(010)-oriented Rh2O3(II)-type alumina surface, 7.2 Å film
functional: optB88-vdW
remark: doubtful: it includes the strain energy of another functional's geometry
surface energy per unit area: 2.3 J/m²
measured: Al2O3 (phase not stated): mean surface energy = 0.905 J/m² (polycrystal)

(110)-oriented ZrTiN₂ surface (space group P4/mmm, tetragonal), 4.4 Å film
functional: LDA
remark: doubtful: it includes the strain energy of another functional's geometry
surface energy per unit area: 1.8 J/m²

rock-salt TiN (space group Fm-3m), (001) surface, 6.3 Å film
functional: PET-OMat-S (machine-learned potential)
surface energy per unit area: 1.1 J/m²

rhombohedral Al4C3 (space group R-3m), (11-20) surface, 8.3 Å film
functional: PBE
remark: doubtful: it includes the strain energy of another functional's geometry
surface energy per unit area: 2.0 J/m²

(10-10)-oriented WTiN₂ surface (space group P-3m1, trigonal), 7.4 Å film
functional: PBE
surface energy per unit area: 2.1 J/m²

BiS2 (space group C2/m), (001) surface, 4.4 Å film
functional: PBEsol
surface energy per unit area: 0.2 J/m²

Fe2Ni (space group Immm), (010) surface, 8.4 Å film
functional: PET-OMat-S (machine-learned potential)
surface energy per unit area: 2.4 J/m²

GeSe2 (space group Fdd2), (100) surface, 9.8 Å film
functional: PBE
surface energy per unit area: 0.3 J/m²

(100)-oriented Ga₂PAs surface (space group Pmn2₁, orthorhombic), 7.9 Å film
functional: PET-OMAD-S (machine-learned potential)
surface energy per unit area: 0.7 J/m²

(100)-oriented alpha-tungsten diphosphide surface, 7.4 Å film
functional: PBEsol
surface energy per unit area: 1.8 J/m²

(11-20)-oriented MgCdZnO₃ surface (space group P3m1, trigonal), 10.1 Å film
functional: MACE-MPA-0+D3(BJ) (machine-learned potential)
surface energy per unit area: 1.1 J/m²

InGaAlAs3 (space group Imm2), (010) surface, 6.2 Å film
functional: PBEsol
remark: doubtful: it includes the strain energy of another functional's geometry
surface energy per unit area: 0.7 J/m²

(010)-oriented CoFe₂ surface (space group Cmmm, orthorhombic), 17.6 Å film
functional: PET-OMat-S (machine-learned potential)
surface energy per unit area: 2.4 J/m²

strontium cerate (SrCeO₃) (space group P3m1, trigonal), (11-20) face, 5.8 Å film
functional: MACE-MPA-0 (machine-learned potential)
surface energy per unit area: 0.8 J/m²

(11-20)-oriented beta-potassium bismuth sulfide surface, 8.2 Å film
functional: PBEsol
surface energy per unit area: 0.4 J/m²

(100)-oriented FeCoB₂ surface (space group Pmn2₁, orthorhombic), 4.5 Å film
functional: PBEsol
surface energy per unit area: 3.5 J/m²

(001)-oriented B1 germanium carbide surface, 10.9 Å film
functional: PBEsol
surface energy per unit area: 0.8 J/m²

(001)-oriented alpha-NaHg surface, 10.7 Å film
functional: PBE
surface energy per unit area: 0.2 J/m²

(001)-oriented NaCl-type hafnium carbide surface, 7.0 Å film
functional: PBEsol
remark: doubtful: it includes the strain energy of another functional's geometry
surface energy per unit area: 2.0 J/m²
measured: HfC (phase not stated): mean surface energy = 2.13 J/m² (1723 K, multiphase equilibrium)

(11-20)-oriented Pb₂SnSSe₂ surface (space group P3m1, trigonal), 4.3 Å film
functional: PET-MAD-S 1.6 (machine-learned potential)
surface energy per unit area: 0.2 J/m²

tin monosulfide (SnS) (space group Pnma, orthorhombic), (010) face, 4.0 Å film
functional: LDA
remark: doubtful: it includes the strain energy of another functional's geometry
surface energy per unit area: 0.4 J/m²

(11-20)-oriented ZrTiGe₂ surface (space group P-6m2, hexagonal), 7.9 Å film
functional: PBEsol
remark: doubtful: it includes the strain energy of another functional's geometry
surface energy per unit area: 1.9 J/m²

(11-20)-oriented Pb₂SSe surface (space group R-3m, rhombohedral), 6.5 Å film
functional: revPBE
remark: doubtful: it includes the strain energy of another functional's geometry
surface energy per unit area: 0.4 J/m²

(001)-oriented GaTa₄Se₈ surface (space group F-43m, cubic), 10.3 Å film
functional: PBE
remark: doubtful: it includes the strain energy of another functional's geometry
surface energy per unit area: 0.3 J/m²

Ti2N2O (space group Cmc21), (010) surface, 9.1 Å film
functional: MACE-MPA-0 (machine-learned potential)
surface energy per unit area: 1.2 J/m²

W3Ni (space group Pm-3m), (111) surface, 8.9 Å film
functional: optB88-vdW
remark: doubtful: it includes the strain energy of another functional's geometry
surface energy per unit area: 2.9 J/m²

(11-20)-oriented KNaF₂ surface (space group R-3m, rhombohedral), 8.7 Å film
functional: PBE
remark: doubtful: it includes the strain energy of another functional's geometry
surface energy per unit area: 0.4 J/m²

(10-10)-oriented hexagonal close-packed palladium surface, 14.1 Å film
functional: LDA
remark: doubtful: it includes the strain energy of another functional's geometry
surface energy per unit area: 1.9 J/m²
measured: Pd (fcc, Fm-3m): mean surface energy = 2.1 J/m²

BiSbSTe2 (space group Cm), (010) surface, 4.2 Å film
functional: PET-OMAD-S (machine-learned potential)
surface energy per unit area: 0.2 J/m²

(110)-oriented AlInN₂ surface (space group P4/mmm, tetragonal), 6.6 Å film
functional: PBEsol
surface energy per unit area: 0.8 J/m²

(11-20)-oriented SnGeSTe surface (space group R3m, rhombohedral), 4.1 Å film
functional: PBE
remark: doubtful: it includes the strain energy of another functional's geometry
surface energy per unit area: 0.1 J/m²

ZrNbN2 (space group P-6m2), (11-20) surface, 9.2 Å film
functional: PBE
surface energy per unit area: 2.3 J/m²